Simulation summary

We ran r²SCAN+rVV10 on substoichiometric antipolar Pbca HfO2 missing 4.69% of its oxygen atoms, with the vacancies uncompensated (Hf32O61 cell at its equilibrium lattice parameters) (remark: not checked against measurements) and found that its computed energy gap (counting any defect levels) is 1.36 eV.

When HfO2 in the polar orthorhombic Pca2_1 phase ((111) film, ε_biax = -3%, homogeneous ferroelectric switching, oxygen-crossing path, Pbcm intermediate structure) is calculated with HSE06 on r²SCAN+rVV10 geometries, the computed energy gap (at the transition state) is 6.07 eV.

When P21/c HfO2 with 6.25% of the cations replaced by Gd, charge-balanced by O vacancies at 1.56% site concentration (on a (111) polar-phase template at +2% epitaxial strain, in its own energetically favored orientation, one Hf30Gd2O63 quasirandom configuration) is calculated with r²SCAN+rVV10 (remark: not checked against measurements; 4f levels left out), the computed energy gap (counting any defect levels) is 4.20 eV.

We ran hybrid DFT (HSE06) on Y,Si-codoped t-HfO2 (P42/nmc) with 6.25% Y and 3.12% Si on the cation sublattice and 1.56% of O sites vacant for charge compensation (0 GPa, Hf29Y2SiO63 quasirandom supercell, single configuration) (remark: not checked against measurements; the tetragonal cell is distorted, and is tetragonal only on average) and found that its computed energy gap (counting any defect levels) is 5.98 eV.

When t-phase ZrO2 (P42/nmc) doped with 12.5% V (cation-site basis) and 6.25% N (anion-site basis) (0 GPa, Zr28V4O60N4 quasirandom supercell, single configuration) is calculated with DFT (r2SCAN) (remark: not checked against measurements; the tetragonal cell is distorted, and is tetragonal only on average), the computed energy gap (counting any defect levels) is 2.47 eV.

We ran HSE06 on r²SCAN+rVV10 geometries on Al0.67Sc0.33N with 16.7% cation-site Ga doping in the layered-hexagonal (h-BN-type) phase, layers held planar (in-plane cell vectors of the wurtzite phase's (0001) plane scaled by -1% biaxial strain, one special quasi-random Al24Sc16Ga8N48 cell) (remark: this method missed its lab check) and found that its computed energy gap (counting any defect levels) is 2.77 eV.

When anatase TiO2 with 1 Te for Ti in 8 formula units (stress-free, space group Cm) is calculated with DD-PBE0 on r²SCAN+rVV10 geometries (remark: not checked against measurements), the computed energy gap is 1.98 eV.

When t-phase HfO2 (P42/nmc) doped with 12.5% Al (cation-site basis) and 6.25% F (anion-site basis) (0 GPa, Hf28Al4O60F4 quasirandom supercell, single configuration) is calculated with DFT-PBEsol (remark: not checked against measurements; the tetragonal cell is distorted, and is tetragonal only on average), the computed energy gap (counting any defect levels) is 4.34 eV.